1. gas-phase reaction Ru(EtCp)(dmpd) + HF → Ru(dmpd)F + EtCpH, dmpd: 2,4-dimethylpentadienyl: CCSD(T)//PBE0-D3(BJ) (remark: not checked against measurements) ΔH_rxn at 298 K 228.6 kJ mol⁻¹
2. gas-phase oxygen transfer Ir(C2H4)Cp + N2O → IrO(C2H4)Cp + N2: r²SCAN-D4//ωB97X-D3(BJ) (remark: the same calculation in ωB97M-V missed its lab check on transition metals' reaction enthalpies) Δ_rH(298 K) -192.3 kJ mol⁻¹
3. gas-phase reaction NiBr2 + NH3 → NiBr(NH2) + HBr: ωB97M-V//PBE0-D3(BJ) (remark: not checked against measurements) ΔH_rxn at 298 K 95.2 kJ mol⁻¹, free energy change ΔG for the reaction at 298 K, 1 bar 90 kJ mol⁻¹, free energy change ΔG for the reaction at 500 K, 1 bar 86 kJ mol⁻¹, free energy change ΔG for the reaction at 700 K, 1 bar 82 kJ mol⁻¹
4. the gas-phase reaction SiCl3OCH(CH3)2 → SiCl3OCHCH3 + CH3: ωB97M-V//PBE0-D3(BJ) (remark: not checked against measurements) Δ_rH(298 K) 374.4 kJ mol⁻¹
5. gas-phase abstraction Ir(EtCp)(chd) + CH3 → Ir(cyclo[C(CHCH3)CHCHCHCH])(chd) + CH4, chd: 1,3-cyclohexadiene: PBE0-D3(BJ)//ωB97X-D3(BJ) (remark: the same calculation in ωB97M-V missed its lab check on transition metals' reaction enthalpies) Δ_rH(298 K) -67.4 kJ mol⁻¹
6. gas-phase formation of MoOCl₂I and SiH₂ClI from MoOCl₃ and SiH₂I₂ via ligand exchange: ωB97M-V//ωB97X-D3(BJ) (remark: not checked against measurements) Δ_rH(298 K) -23.3 kJ mol⁻¹, reaction free energy ΔG at 100 °C and 1 bar -24.0 kJ mol⁻¹, reaction free energy ΔG at 200 °C and 1 bar -24.3 kJ mol⁻¹, reaction free energy ΔG at 300 °C and 1 bar -24.6 kJ mol⁻¹, reaction free energy ΔG at 400 °C and 1 bar -25.0 kJ mol⁻¹
7. gas-phase reaction IrCl(CO)3 → Ir(CO)3 + Cl: r²SCAN-D4//PBE0-D3(BJ) (remark: not checked against measurements) Δ_rH(298 K) 378.4 kJ mol⁻¹
8. gas-phase reaction B(OtBu)3 + NH3 → B(NH2)(OtBu)2 + tBuOH: ωB97M-V//PBE0-D3(BJ) (remark: not checked against measurements) ΔH_rxn at 298 K 41.2 kJ mol⁻¹, free energy change ΔG for the reaction at 298 K, 1 bar 26 kJ mol⁻¹, free energy change ΔG for the reaction at 500 K, 1 bar 13 kJ mol⁻¹, free energy change ΔG for the reaction at 700 K, 1 bar 0.0 kJ mol⁻¹